Calculated properties

## AlN in the flat-layer P6_3/mmc-type hexagonal structure (planarity imposed), with Ca on 8.33% and Ti on 8.33% of cation sites, epitaxial constraint: wurtzite-phase (0001), biaxial strain +3%, single quasirandom configuration, Al40Ca4Ti4N48
HSE06 on r2SCAN+rVV10 geometries results
remark: not checked against measurements
valence band offset (this phase's VBM minus the wurtzite film's, aligned on the anions): 0.73 eV
anion-aligned CBM shift from the wurtzite film: -0.02 eV